First-principles data

1. B8 magnesium telluride, [1$\bar{1}$00], [11$\bar{2}$0] shear strain component = +3%: GGA-PBEsol static relative permittivity 19; vs measured: unstrained MgTe (β, wurtzite, P63mc): static permittivity 6.1
2. Sr2AsCl (R-3m): GGA-PBEsol (remark: doubtful) static relative permittivity 15
3. KYRuH$_6$ (F$\bar{4}$3m): r²SCAN static relative permittivity 17
4. MgHgZn2Te3Se (Cm): r²SCAN static relative permittivity 12
5. Na$_8$Se$_3$S (Pm$\bar{3}$m): GGA-PBEsol static relative permittivity 7
6. Zn$_2$SnSiO$_6$ (R3), (11$\bar{2}$0) plane strained biaxially by +2.4%: GGA-PBEsol static relative permittivity 20
7. 10H-carborundum (P3m1), (10$\bar{1}$0) biaxial strain, ε$_∥$ = +1%, ε$_⊥$ = 0: GGA-PBEsol static relative permittivity 11; vs measured: unstrained SiC (α, P63mc): static permittivity 9.7 (static (0 Hz))
8. CsP3 (I4/mcm): r2SCAN+D3(BJ)-ATM static relative permittivity 6